Q: What does GGA-PBE give for MgO6Zn5(10-10) (space group P31m) (9.9 Å thick)?
A: The electron affinity is 4.68 eV.

Task: estimate the HSE06@PBE result for orthorhombic perovskite GeMgO3(001) (9.9 Å thick).
Answer: electron affinity 4.53 eV

Q: What does LDA give for ordered Ge0.5Si0.5O2(001) (space group P2_1/c) (7.0 Å thick)?
A: The electron affinity is 4.43 eV.

Q: What does WC give for the (11-20) surface of AlBAsSb (space group R3m) (7.8 Å film)?
A: The electron affinity is 4.32 eV.

Task: estimate the r²SCAN result for a sheet of GeSb2Te4 (remark: doubtful).
Answer: electron affinity 4.17 eV

Q: What does LDA give for a neutral Ga vacancy in a sheet of GaSe (64-atom cell) (remark: doubtful)?
A: The electron affinity is 5.79 eV.

Q: What does GGA-PBE give for In4Se3(100) (space group Pnnm) (12.1 Å thick)?
A: The electron affinity is 4.01 eV.

Task: estimate the GGA-PBE result for the (0001) surface of beta-Si3N4 (space group P63/m) (7.3 Å film).
Answer: electron affinity 3.95 eV
When Si3N4 (amorphous) is measured, the electron affinity is 2.1 eV.

Q: What does LDA give for 2H-AlN(10-10) (8.1 Å thick)?
A: The electron affinity is 3.07 eV.
In experiments on AlN (wurtzite, P63mc), the electron affinity is 1.9 eV (298 K).

Q: What does HSE06@PBE give for ordered Ga0.5Al0.5N(11-20) (space group P3m1) (9.4 Å thick)?
A: The electron affinity is 3.08 eV.

Task: estimate the r2SCAN+rVV10 result for an ultrathin sheet of GeI2Y2 (space group R-3m) (1-layer).
Answer: electron affinity 4.31 eV

Task: estimate the HSE result for orthorhombic CaCl2(001) (space group Pnnm) (10.3 Å thick).
Answer: electron affinity 1.47 eV